Computed values

Task: estimate the r2SCAN+rVV10 result for GeS in P4/m.
Answer: 16 component of the elastic stiffness tensor in Voigt notation 0.8 GPa

Q: What does r2SCAN give for LaAu3Al2 in Cmcm?
A: The 44 component of the elastic stiffness tensor in Voigt notation is 48.7 GPa, the 55 component of the elastic stiffness tensor in Voigt notation is 38.1 GPa and the 66 component of the elastic stiffness tensor in Voigt notation is 26.5 GPa.

Task: estimate the r2SCAN+rVV10 result for BaAg2TiSe3S in P1.
Answer: 24 component of the elastic stiffness tensor in Voigt notation -1.7 GPa, 25 component of the elastic stiffness tensor in Voigt notation 1.6 GPa, 26 component of the elastic stiffness tensor in Voigt notation -0.6 GPa, 34 component of the elastic stiffness tensor in Voigt notation -4.2 GPa, 35 component of the elastic stiffness tensor in Voigt notation 4.7 GPa and 36 component of the elastic stiffness tensor in Voigt notation 1.2 GPa

Q: What does r2SCAN give for V5AlC2 in Immm?
A: The 11 component of the elastic stiffness tensor in Voigt notation is 377 GPa, the 12 component of the elastic stiffness tensor in Voigt notation is 132 GPa, the 13 component of the elastic stiffness tensor in Voigt notation is 135 GPa, the 22 component of the elastic stiffness tensor in Voigt notation is 422 GPa, the 23 component of the elastic stiffness tensor in Voigt notation is 144 GPa and the 33 component of the elastic stiffness tensor in Voigt notation is 396 GPa.

Task: estimate the r2SCAN+rVV10 result for Cu2CrTe4 in I-42m.
Answer: 11 component of the elastic stiffness tensor in Voigt notation 49.8 GPa, 12 component of the elastic stiffness tensor in Voigt notation 13.1 GPa, 13 component of the elastic stiffness tensor in Voigt notation 19.3 GPa, 33 component of the elastic stiffness tensor in Voigt notation 35.4 GPa, 44 component of the elastic stiffness tensor in Voigt notation 10.0 GPa and 66 component of the elastic stiffness tensor in Voigt notation 16.0 GPa

Q: What does r2SCAN give for Sr2RhPt3Si4 in P-4m2?
A: The 11 component of the elastic stiffness tensor in Voigt notation is 193 GPa, the 12 component of the elastic stiffness tensor in Voigt notation is 75.0 GPa, the 13 component of the elastic stiffness tensor in Voigt notation is 100 GPa, the 33 component of the elastic stiffness tensor in Voigt notation is 176 GPa, the 44 component of the elastic stiffness tensor in Voigt notation is 76.4 GPa and the 66 component of the elastic stiffness tensor in Voigt notation is 24.6 GPa.

Task: estimate the r2SCAN result for Y2Ni3CuSi4 in P-4m2.
Answer: 11 component of the elastic stiffness tensor in Voigt notation 260 GPa, 12 component of the elastic stiffness tensor in Voigt notation 58.2 GPa, 13 component of the elastic stiffness tensor in Voigt notation 109 GPa, 33 component of the elastic stiffness tensor in Voigt notation 230 GPa, 44 component of the elastic stiffness tensor in Voigt notation 93.1 GPa and 66 component of the elastic stiffness tensor in Voigt notation 59.3 GPa

Q: What does r2SCAN give for YPd2Ge2 in I4/mmm?
A: The 11 component of the elastic stiffness tensor in Voigt notation is 176 GPa, the 12 component of the elastic stiffness tensor in Voigt notation is 72.0 GPa, the 13 component of the elastic stiffness tensor in Voigt notation is 111 GPa, the 33 component of the elastic stiffness tensor in Voigt notation is 190 GPa, the 44 component of the elastic stiffness tensor in Voigt notation is 47.2 GPa and the 66 component of the elastic stiffness tensor in Voigt notation is 29.0 GPa.